revPBE gives Al<sub>3</sub>PAs<sub>2</sub> [Imm2] a lowest zone-center optical phonon frequency (negative if imaginary) of 97.33 cm-1.
PBE0 predicts that pyrochlore Lu2Hf2O7 [Fd-3m] has a calculated band-gap energy of 4.90 eV.
GGA-PBEsol predicts that a two-dimensional crystal of MoS<sub>2</sub> (molybdenum(IV) sulfide) has an E<sub>vac</sub> − E<sub>CBM</sub> of 4.18 eV.
GGA-PBEsol gives Au<sub>6</sub>SnGe [Pmm2] (biaxially strained by -2.4% in the (001) plane, cell otherwise fixed) a calculated band-gap energy of 0.00 eV.
HSE gives CdZnO<sub>2</sub> [P3m1] (+1.5% biaxial strain parallel to (0001)) a calculated smallest direct gap of 1.476 eV.
GGA-PBE predicts that Ce3HfO8 [P4/mmm] (at 4.5 GPa) has a cell volume per atom of 12.6 Å³/atom.
WC predicts that IrGe [Pnma] (-0.5% biaxial strain parallel to (001)) has a near-Fermi-level density of states (DOS, window half-width ≈ 0.2 eV) of 0.539 states/eV per atom.
GGA-PBE predicts that WSe<sub>3</sub> (tungsten triselenide) [Pm-3m] has a near-Fermi-level density of states (DOS, window half-width ≈ 0.2 eV) of 0.716 states/eV per atom, a Voigt–Reuss–Hill shear modulus of 30.16 GPa, a VRH Young's modulus of 80.05 GPa, a second-order elastic constant C<sub>11</sub> of 170.3 GPa, a second-order elastic constant C<sub>12</sub> of 30.48 GPa and a second-order elastic constant C<sub>44</sub> of 15.80 GPa.
PBE+D3(BJ) gives Ga<sub>4</sub>Se<sub>3</sub>S [P3m1] an orientationally averaged effective hole mass (harmonic average) of 0.266 m_e, a Voigt–Reuss–Hill shear modulus of 19.69 GPa, a VRH Young's modulus of 49.09 GPa, a second-order elastic constant C<sub>11</sub> of 96.59 GPa and a second-order elastic constant C<sub>12</sub> of 24.84 GPa.
SevenNet-0 (machine-learned potential) predicts that NaLaRu<sub>2</sub>O<sub>6</sub> [I-42m] (+1.6% biaxial strain parallel to (001)) has a cell volume per atom of 12.2 Å³/atom.
r2SCAN+rVV10 predicts that Mn<sub>2</sub>IrCu [C2/m] has a net magnetization of 0.00 Bohr magnetons per atom.
PET-OMat-S+D3(BJ) (machine-learned potential) predicts that AsSbSe<sub>3</sub> [Pnma] has a bulk modulus K of 28 GPa.